La1 Ni2 Si2 (I4/mmm), r2SCAN structure
functional: DFT (PBEsol)
average Fermi velocity: 4.73 ×10⁵ m/s

Ca6 Cu2 Sn7 (C2/m), r2SCAN structure, axes b < c < a
functional: HSE06 hybrid DFT
average Fermi velocity: 8.81 ×10⁵ m/s

Ge2 La1 Rh1 (Cmcm), r2SCAN structure, axes c < a < b
functional: r²SCAN with spin–orbit coupling
average Fermi velocity: 6.35 ×10⁵ m/s

BaAlGe (P-6m2), r2SCAN structure
functional: r2SCAN meta-GGA
remark: the lattice has imaginary phonons at 295 K in one or more functionals
average Fermi velocity: 5.34 ×10⁵ m/s

r-TiAl2, r2SCAN structure
functional: DFT (PBEsol)
average Fermi velocity: 4.51 ×10⁵ m/s

Zr2InN (P63/mmc), r2SCAN structure
functional: DFT (PBEsol)
average Fermi velocity: 4.81 ×10⁵ m/s

CrB-type SrSi (Cmcm), r2SCAN structure, axes c < a < b
functional: DFT (PBEsol)
average Fermi velocity: 4.55 ×10⁵ m/s

Cu1 La1 Sn1 (P6_3/mmc), r2SCAN structure
functional: DFT (PBEsol)
average Fermi velocity: 4.98 ×10⁵ m/s

Au1 Ge1 Y1 (P6_3mc), r2SCAN structure
functional: r²SCAN with spin–orbit coupling
average Fermi velocity: 3.71 ×10⁵ m/s

Mg5 Tl2 (Ibam), r2SCAN structure, axes c < a < b
functional: r2SCAN meta-GGA
average Fermi velocity: 8.83 ×10⁵ m/s

Hg2 Sr1 (P6/mmm), r2SCAN structure
functional: r2SCAN meta-GGA
remark: the lattice has imaginary phonons at 295 K in one or more functionals
average Fermi velocity: 7.33 ×10⁵ m/s

Ag7 Ca2 (Cmcm), r2SCAN structure, axes b < a < c
functional: LAK
average Fermi velocity: 7.52 ×10⁵ m/s